Computed values

tetragonal TiMn2Rh (P4/nmm) was studied in DFT (r2SCAN), where its mass per unit volume equals 7.38 g/cc, its decomposition energy (negative if stable) equals 88 meV per atom, its atomization energy per atom equals 4.52 eV/atom and its electronic density of states at the Fermi level N(E_F) equals 0.45 per eV per atom.
GdIn3O6 (P-3m1) was studied in DFT (r2SCAN), where its maximum local moment m_max equals 6.86 μ_B, its magnetization equals 0.00 T and its energy gain of the FM state over the most stable alternative spin configuration equals -4 meV per magnetic atom.
Within DFT (r2SCAN), monoclinic PdHfO4 (P2_1/c) is found to have a formation enthalpy of -2.1 eV/atom.
trigonal Pd3H2 (P-3m1) was studied in DFT (r2SCAN), where its total magnetic moment per atom equals 0.0 μ_B/atom.
HfNiSi (Pnma) was studied in DFT (r2SCAN), where its atomic volume equals 14 Å³ per atom.
orthorhombic YCu4In (Cmmm) was studied in the RPA on formation and cohesion (on r2SCAN's orbitals), where its cohesive energy in the random-phase approximation equals 3.52 eV/atom.
Within DFT (r2SCAN), orthorhombic Ca3Ag4Si3 (Cmcm) is found to have a mass per unit volume of 5.16 g/cc, a decomposition energy (negative if stable) of 31 meV per atom, an atomization energy per atom of 3.55 eV/atom and an electronic density of states at the Fermi level N(E_F) of 0.27 per eV per atom.
Within DFT (r2SCAN), orthorhombic ZrRu2O5 (Cmcm) is found to have a formation enthalpy of -1.8 eV/atom.
MgV3O9 (C2/c) was studied in DFT (r2SCAN), where its mass per unit volume equals 2.58 g/cc, its decomposition energy (negative if stable) equals 131 meV per atom and its atomization energy per atom equals 5.57 eV/atom.
Within DFT (r2SCAN), monoclinic Fe6Pd (C2/m) is found to have an atomic volume of 12 Å³ per atom.
trigonal Al7Si4 (P-3) (nonmagnetic calculation) was studied in DFT (r2SCAN), where its mass per unit volume equals 2.59 g/cc, its atomization energy per atom equals 3.90 eV/atom and its electronic density of states at the Fermi level N(E_F) equals 0.312 per eV per atom.
Within DFT (r2SCAN), a (0 1 1) slab of orthorhombic Ti6CrFe5N2 (Imma) is found to have a γ_surf of 2.3 J/m².